First-principles data

Calculations on Ni replacing Ru at the coincidence heterointerface of RuAl(110) and the Ta-terminated (0001) face of WC-prototype TaN (1.51 nm² of interface per solute atom, surface cell ratio 6:10, relative rotation 24.7°, residual TaN strain 1.6% / -0.5%) with RPBE (remark: not checked against measurements; an idealized interface, with no sites tried inside the TaN) yield a segregation energy from a substitutional site in bulk RuAl (negative if bound) (most stable site) of 0.02 eV.

Calculations on Sn_Ru at the Σ5 (310)[001] STGB of CsCl-type RuAl (areal solute density 1/0.84 nm⁻²) with RPBE (remark: not checked against measurements) yield a segregation energy from a substitutional site in bulk RuAl (negative if bound) (most stable site) of -0.94 eV.

With r²SCAN, we obtain for silicon substituted for ruthenium at the coincidence-site-lattice (CSL) interface of RuAl(110) and Ti(0001) (interfacial solute density of one atom per 1.26 nm², 10:18 surface cells in coincidence at 5.3°, titanium layer strained by -2.2% and -4.2%) (remark: not checked against measurements; an idealized interface, with no sites tried inside the Ti) a segregation energy from a substitutional site in bulk RuAl (negative if bound) (most stable site) of 0.03 eV.